Simulation summary

We ran r²SCAN+rVV10 on initially bare Ir(111), after adsorbing 5.2 H per nm² (0.76 nm² cell) (remark: from a provisional projection) and found that its mean ICOHP of the intact back bonds to Ir before the modification (surface Ir bonded to 1 H of the added atoms) is -1.53 eV and its mean ICOHP of the intact back bonds to Ir after the modification (surface Ir bonded to 1 H of the added atoms) is -1.41 eV.